DFT results

With transition-state theory on optB88-vdW//r2SCAN+rVV10 (no better than guessing on published processes), we obtain for the initial uptake of Si2H6 with no inhibitor on bare Si(100), with buckled dimers (p(2×2)) versus amorphous Si3N4 with 4.3 NH2 and 4.3 NH per nm² (precursor at 10 Pa) (remark: r2SCAN+rVV10 missed its lab check on sticking probabilities; first steps on ideal surfaces, not a film's selectivity; one patch of a glass that a learned potential made; the limits are for a further step that takes 1 s or no time; the slab has a lower form; this approach missed its lab check on selectivity; uptake on Si3N4 may be too low) a decadic logarithm of the rate of uptake on adsorbate-free Si normalised to that on Si$_{3}$N$_{4}$ (lower bound, 500 °C) of 5.1, a decadic logarithm of the rate of uptake on adsorbate-free Si normalised to that on Si$_{3}$N$_{4}$ (lower bound, 600 °C) of 4.3, a log10 uptake rate ratio (bare Si/Si$_{3}$N$_{4}$, 500 °C, upper bound) of 6.9 and a log10 uptake rate ratio (bare Si/Si$_{3}$N$_{4}$, 600 °C, upper bound) of 6.0.